Calculations on a Cl atom (bonded to Ti of the surface; one of 2 alike) of reacted SnCl4 (split into Cl2Sn (on Si and Ti) and 2 × Cl (on Ti)) on clean C54-TiSi2(001) slab (surface coverage 0.64 nm⁻²) with r2SCAN+rVV10 (remark: the thin slab distorts; the surface is metastable, as it has a lower form; other products may be lower) yield a length of the Cl-Ti bond to the substrate of 2.26 angstrom and a height h above the top non-H atom of the adsorbate-free slab of 2.3 angstrom.
Calculations on a Cl atom (in Cl3Ti; bonded to Ti; one of 2 alike) of reacted TiCl4 (split into Cl3Ti (on In and O) and Cl (on In)) on clean In2O3(111) (bixbyite, space group Ia-3) (surface coverage 0.56 nm⁻²) with r2SCAN+rVV10 (remark: other products may be lower) yield a d_Cl-Ti of 2.27 angstrom and a height h above the top non-H atom of the adsorbate-free slab of 2.2 angstrom.